Calculated properties

Compound	System	Theory	Remark	Result
thermal ALD of ruthenium on Ru(0001) with Ru(PF3)5 as the precursor, followed by O2 and then H2	doses: 10 Pa for 2 s then 100 Pa for 10 s then 100 Pa for 10 s, with 5 s purges	a mean-field microkinetic model on r2SCAN+rVV10//rev-vdW-DF2 (worse than guessing on published processes)	this model missed its lab check; no growth of Ru; that may be false, as this functional puts deposition too far uphill	net growth per cycle (GPC) of Ru at 200 °C 0.00 atoms/nm²; net growth per cycle (GPC) of Ru at 300 °C 0.00 atoms/nm²; net growth per cycle (GPC) of Ru at 400 °C 0.00 atoms/nm²
thermal ALD of RuSi on Ru/Si-terminated CsCl-type RuSi(110) from RuCp2, then SiCl4, then H2	doses: 10 Pa for 2 s then 100 Pa for 10 s then 100 Pa for 10 s, with 5 s purges	a mean-field microkinetic model on optB88-vdW//rev-vdW-DF2 (worse than guessing on published processes)	this model missed its lab check; growth from the precursor alone may be false; the model has no sink for the precursor's carbon, so any that stays limits growth; no growth of RuSi, with solid SiC favoured; that may be false, as this functional puts deposition too far uphill; not yet steady	net growth per cycle (GPC) of Ru at 200 °C 0.00 atoms/nm²; net growth per cycle (GPC) of Si at 200 °C 0.00 atoms/nm²